transition-state theory on HSE06-D3(BJ)//r2SCAN+rVV10 predicts that the reaction O-Sc(C5H5)2* + H2O → O-Sc(C5H5)(OH)* + CpH (co-reactant's ligand exchange; following O-H* + ScCp3 → O-Sc(C5H5)2* + CpH; the grafted Sc is bonded to one O and one OH of the surface) on α-cristobalite SiO2(101) with a single-silanol surface concentration of 4.9 × 10¹⁴ cm⁻² (1.63 nm² cell) (remark: r2SCAN+rVV10 missed its lab check on barriers; the products lie above the transition state) has a log10 of the reaction rate per free site (s⁻¹) from the gas phase at 1 Torr and 300 °C of 3.0, a log10 of the reaction rate per free site (s⁻¹) from the gas phase at 1 Torr and 400 °C of 2.8, a decadic logarithm of the unimolecular rate constant (s⁻¹) for reaction of the adsorbed complex at 100 °C of -0.6, a decadic logarithm of the unimolecular rate constant (s⁻¹) for reaction of the adsorbed complex at 200 °C of 2.0, a decadic logarithm of the unimolecular rate constant (s⁻¹) for reaction of the adsorbed complex at 300 °C of 3.7 and a decadic logarithm of the unimolecular rate constant (s⁻¹) for reaction of the adsorbed complex at 400 °C of 4.9.

transition-state theory on RPBE//r2SCAN+rVV10 predicts that the etch step CH3F(g) → CH3 (on 1 Si) + F (on 1 Si) (CH3F breaking its C-F bond) on bare Si(111), with adatoms and rest atoms (2×2) (1.54 nm² cell) (remark: not checked against measurements) has a log10 of the reaction rate per free site (s⁻¹) from the gas at 1 Torr and 25 °C of -12.0, a log10 of the reaction rate per free site (s⁻¹) from the gas at 1 Torr and 250 °C of -6.1 and a log10 of the reaction rate per free site (s⁻¹) from the gas at 1 Torr and 600 °C of -2.7.